Calculated properties

Interstitial hydrogen (H$_{\mathrm{i}}$) in wurtzite AlN (+1 charge state, excluding phonon scattering by free carriers, isotropic average) was studied in r²SCAN + T-matrix and Boltzmann transport (remark: this method missed its lab check on dopants that give free carriers; the defect's scattering is probably a little low; rough, as an atom is too loosely held to be harmonic), where its threshold defect concentration (lowering the lattice thermal conductivity at 300 K by 10%) equals 2.5e+18 cm⁻³ and its threshold defect concentration (lowering the lattice thermal conductivity at 300 K by 50%) equals 5.4e+19 cm⁻³.
Within r²SCAN + T-matrix and Boltzmann transport, interstitial vanadium in Si-I (charge state +2, 3 unpaired electrons, free-carrier scattering neglected) (remark: this method missed its lab check on dopants that give free carriers; leaves out scattering by the defect's spin or reorientation) is found to have a threshold defect concentration (lowering the lattice thermal conductivity at 300 K by 10%) of 1.2e+19 cm⁻³ and a threshold defect concentration (lowering the lattice thermal conductivity at 300 K by 50%) of 1.7e+20 cm⁻³.
Within PBEsol (partly with r²SCAN force constants) + T-matrix and Boltzmann transport, a bromine substitutional on nitrogen (Br$_{\mathrm{N}}$) in wurtzite GaN (+2 charge state, excluding phonon scattering by free carriers, isotropic average) (remark: the same calculation in r2SCAN missed its lab check on dopants that give free carriers; the defect's scattering is probably a little low) is found to have a threshold defect concentration (lowering the lattice thermal conductivity at 300 K by 10%) of 3.8e+18 cm⁻³ and a threshold defect concentration (lowering the lattice thermal conductivity at 300 K by 50%) of 5.9e+19 cm⁻³.
Within r²SCAN + T-matrix and Boltzmann transport, F on As's site in zinc-blende InAs in F-43m (neutral, F relaxed off the site, like an interstitial beside a vacancy) (remark: this method missed its lab check; the host's gap nearly or wholly closes in this functional; rough, as a distortion around the defect is nearly unstable) is found to have a threshold defect concentration (lowering the lattice thermal conductivity at 300 K by 10%) of 2.7e+18 cm⁻³ and a threshold defect concentration (lowering the lattice thermal conductivity at 300 K by 50%) of 4.3e+19 cm⁻³.
Within r²SCAN + T-matrix and Boltzmann transport, interstitial arsenic (As$_{\mathrm{i}}$) in 3C-SiC (charge state +1, 2 unpaired electrons, free-carrier scattering neglected) (remark: this method missed its lab check on dopants that give free carriers; the defect's scattering is probably a little low; leaves out scattering by the defect's spin or reorientation; may not be converged in the phonon mesh) is found to have a threshold defect concentration (lowering the lattice thermal conductivity at 300 K by 10%) of 1.3e+18 cm⁻³ and a threshold defect concentration (lowering the lattice thermal conductivity at 300 K by 50%) of 2.9e+19 cm⁻³.
A Cu-on-B substitution in cubic BAs in F$\bar{4}$3m, no. 216 (q = -2, no scattering by free electrons or holes) was studied in r²SCAN + T-matrix and Boltzmann transport (remark: this method missed its lab check on dopants that give free carriers), where its threshold defect concentration (lowering the lattice thermal conductivity at 300 K by 10%) equals 4.7e+17 cm⁻³ and its threshold defect concentration (lowering the lattice thermal conductivity at 300 K by 50%) equals 5.2e+18 cm⁻³.
Within HSE06 (partly with r²SCAN force constants) + T-matrix and Boltzmann transport, a magnesium substitutional on zinc (Mg$_{\mathrm{Zn}}$) in zinc-blende ZnSe in F$\bar{4}$3m (electrically neutral) (remark: the same calculation in r2SCAN missed its lab check) is found to have a threshold defect concentration (lowering the lattice thermal conductivity at 300 K by 10%) of 1.3e+20 cm⁻³.
Within HSE06 (partly with r²SCAN force constants) + T-matrix and Boltzmann transport, a hafnium substitutional on gallium (Hf$_{\mathrm{Ga}}$) in zinc-blende GaAs (+1 charge state, excluding phonon scattering by free carriers) (remark: the same calculation in r2SCAN missed its lab check on dopants that give free carriers; the defect's scattering is probably a little low; from a small supercell, whose images affect the defect strongly) is found to have a threshold defect concentration (lowering the lattice thermal conductivity at 300 K by 10%) of 5e+18 cm⁻³ and a threshold defect concentration (lowering the lattice thermal conductivity at 300 K by 50%) of 1e+20 cm⁻³.
V on Sn's site in rutile SnO2 in P42/mnm (charge +1, no free-carrier scattering, averaged over directions) was studied in HSE06 (partly with r²SCAN force constants) + T-matrix and Boltzmann transport (remark: the same calculation in r2SCAN missed its lab check on dopants that give free carriers; the defect's scattering is probably a little low; the change in the bonds probably reaches beyond the atoms calculated; rough, as an atom is too loosely held to be harmonic), where its threshold defect concentration (lowering the lattice thermal conductivity at 300 K by 10%) equals 3.2e+19 cm⁻³ and its threshold defect concentration (lowering the lattice thermal conductivity at 300 K by 50%) equals 4.5e+20 cm⁻³.
A sodium substitutional on zinc (Na$_{\mathrm{Zn}}$) in wurtzite ZnO (-1 charge state, excluding phonon scattering by free carriers, isotropic average) was studied in PBEsol (partly with r²SCAN force constants) + T-matrix and Boltzmann transport (remark: the same calculation in r2SCAN missed its lab check on dopants that give free carriers; the defect's scattering is probably a little low), where its threshold defect concentration (lowering the lattice thermal conductivity at 300 K by 10%) equals 5.3e+19 cm⁻³ and its threshold defect concentration (lowering the lattice thermal conductivity at 300 K by 50%) equals 6.6e+20 cm⁻³.
Within PBEsol (partly with r²SCAN force constants) + T-matrix and Boltzmann transport, an yttrium substitutional on aluminum (Y$_{\mathrm{Al}}$) in alpha-Al$_2$O$_3$ in R$\bar{3}$c (neutral charge state, isotropic average) (remark: the same calculation in r2SCAN missed its lab check) is found to have a threshold defect concentration (lowering the lattice thermal conductivity at 300 K by 10%) of 2e+19 cm⁻³ and a threshold defect concentration (lowering the lattice thermal conductivity at 300 K by 50%) of 3.8e+20 cm⁻³.
Within r²SCAN + T-matrix and Boltzmann transport, a boron substitutional on oxygen (B$_{\mathrm{O}}$) in rock-salt MgO (relaxed off-site B, interstitial–vacancy-like configuration, defect charge +3, excluding scattering by free electrons and holes) (remark: this method missed its lab check on dopants that give free carriers; the defect's scattering is probably a little low) is found to have a threshold defect concentration (lowering the lattice thermal conductivity at 300 K by 10%) of 1.6e+19 cm⁻³ and a threshold defect concentration (lowering the lattice thermal conductivity at 300 K by 50%) of 2.2e+20 cm⁻³.
A magnesium substitutional on aluminum (Mg$_{\mathrm{Al}}$) in B3 AlAs (-1 charge state, excluding phonon scattering by free carriers) was studied in HSE06 (partly with r²SCAN force constants) + T-matrix and Boltzmann transport (remark: the same calculation in r2SCAN missed its lab check on dopants that give free carriers; the defect's scattering is probably a little low), where its threshold defect concentration (lowering the lattice thermal conductivity at 300 K by 10%) equals 8.6e+18 cm⁻³ and its threshold defect concentration (lowering the lattice thermal conductivity at 300 K by 50%) equals 1.3e+20 cm⁻³.
Within r²SCAN + T-matrix and Boltzmann transport, a lithium substitutional on beryllium (Li$_{\mathrm{Be}}$) in wurtzite BeO (-1 charge state, excluding phonon scattering by free carriers, isotropic average) (remark: this method missed its lab check on dopants that give free carriers; the defect's scattering is probably a little low) is found to have a threshold defect concentration (lowering the lattice thermal conductivity at 300 K by 10%) of 1.8e+19 cm⁻³ and a threshold defect concentration (lowering the lattice thermal conductivity at 300 K by 50%) of 2.4e+20 cm⁻³.
A sulfur substitutional on oxygen (S$_{\mathrm{O}}$) in c-In$_2$O$_3$ (electrically neutral) was studied in r²SCAN + T-matrix and Boltzmann transport (remark: this method missed its lab check), where its threshold defect concentration (lowering the lattice thermal conductivity at 300 K by 10%) equals 9.9e+19 cm⁻³.
Within HSE06 (partly with r²SCAN force constants) + T-matrix and Boltzmann transport, an arsenic substitutional on aluminum (As$_{\mathrm{Al}}$) in zinc-blende AlP in F$\bar{4}$3m (+2 charge state, excluding phonon scattering by free carriers) (remark: the same calculation in r2SCAN missed its lab check on dopants that give free carriers; the defect's scattering is probably a little low) is found to have a threshold defect concentration (lowering the lattice thermal conductivity at 300 K by 10%) of 1.1e+19 cm⁻³ and a threshold defect concentration (lowering the lattice thermal conductivity at 300 K by 50%) of 1.5e+20 cm⁻³.
A substitutional bromine dopant (Br$_{\mathrm{Ge}}$) in diamond-cubic Ge in Fd$\bar{3}$m (+1 charge state, excluding phonon scattering by free carriers) was studied in PBEsol (partly with r²SCAN force constants) + T-matrix and Boltzmann transport (remark: the same calculation in r2SCAN missed its lab check on dopants that give free carriers; rough, as its electronic state depends on the k-points; the host's gap nearly or wholly closes in this functional), where its threshold defect concentration (lowering the lattice thermal conductivity at 300 K by 10%) equals 5.2e+18 cm⁻³ and its threshold defect concentration (lowering the lattice thermal conductivity at 300 K by 50%) equals 9.8e+19 cm⁻³.
Within r²SCAN + T-matrix and Boltzmann transport, Sb on C's site in C in Fd-3m (neutral, 1 unpaired electron) (remark: this method missed its lab check; leaves out scattering by the defect's spin or reorientation; rough, as its electronic state depends on the k-points; the force constants are rough; sensitive to a small gap between the defect's levels) is found to have a threshold defect concentration (lowering the lattice thermal conductivity at 300 K by 10%) of 9.2e+17 cm⁻³ and a threshold defect concentration (lowering the lattice thermal conductivity at 300 K by 50%) of 1.4e+19 cm⁻³.
A magnesium substitutional on gallium (Mg$_{\mathrm{Ga}}$) in ZnInGaO$_4$ in R3m (ordered structure, charge state -1, phonon-carrier scattering neglected, directionally averaged) was studied in r²SCAN + T-matrix and Boltzmann transport (remark: this method missed its lab check on dopants that give free carriers; the defect's scattering is probably a little low; the real, disordered material conducts heat much less well), where its threshold defect concentration (lowering the lattice thermal conductivity at 300 K by 10%) equals 2.9e+20 cm⁻³.
P on O's site in alpha-Ga2O3 in R-3c (charge -1, no free-carrier scattering, averaged over directions) was studied in HSE06 (partly with r²SCAN force constants) + T-matrix and Boltzmann transport (remark: the same calculation in r2SCAN missed its lab check on dopants that give free carriers; the defect's scattering is probably a little low), where its threshold defect concentration (lowering the lattice thermal conductivity at 300 K by 10%) equals 3.2e+19 cm⁻³ and its threshold defect concentration (lowering the lattice thermal conductivity at 300 K by 50%) equals 6e+20 cm⁻³.
Within PBEsol (partly with r²SCAN force constants) + T-matrix and Boltzmann transport, interstitial silicon (Si$_{\mathrm{i}}$) in zinc-blende BP in F$\bar{4}$3m (+2 charge state, excluding phonon scattering by free carriers) (remark: the same calculation in r2SCAN missed its lab check on dopants that give free carriers; from a small supercell, whose images affect the defect strongly; the force constants are rough) is found to have a threshold defect concentration (lowering the lattice thermal conductivity at 300 K by 10%) of 2.7e+18 cm⁻³ and a threshold defect concentration (lowering the lattice thermal conductivity at 300 K by 50%) of 4.9e+19 cm⁻³.
Within r²SCAN + T-matrix and Boltzmann transport, a hydrogen substitutional on phosphorus (H$_{\mathrm{P}}$) in cubic InP in F$\bar{4}$3m (neutral, H relaxed off-center, resembling a vacancy-interstitial pair) (remark: this method missed its lab check) is found to have a threshold defect concentration (lowering the lattice thermal conductivity at 300 K by 10%) of 9.8e+17 cm⁻³ and a threshold defect concentration (lowering the lattice thermal conductivity at 300 K by 50%) of 1.8e+19 cm⁻³.
An yttrium substitutional on hafnium (Y$_{\mathrm{Hf}}$) in monoclinic HfO$_2$ (-1 charge state, excluding phonon scattering by free carriers, isotropic average) was studied in r²SCAN + T-matrix and Boltzmann transport (remark: this method missed its lab check on dopants that give free carriers; the defect's scattering is probably a little low; the host's anharmonic force constants fit less well than usual), where its threshold defect concentration (lowering the lattice thermal conductivity at 300 K by 10%) equals 1.7e+20 cm⁻³.
Within r²SCAN + T-matrix and Boltzmann transport, a platinum substitutional on germanium (Pt$_{\mathrm{Ge}}$) in zinc-blende GeSi (ordered model, charge q = 0) (remark: this method missed its lab check; rough, as its electronic state depends on the k-points; the real, disordered material conducts heat much less well; rough, as an atom is too loosely held to be harmonic) is found to have a threshold defect concentration (lowering the lattice thermal conductivity at 300 K by 10%) of 5.1e+17 cm⁻³ and a threshold defect concentration (lowering the lattice thermal conductivity at 300 K by 50%) of 9.8e+18 cm⁻³.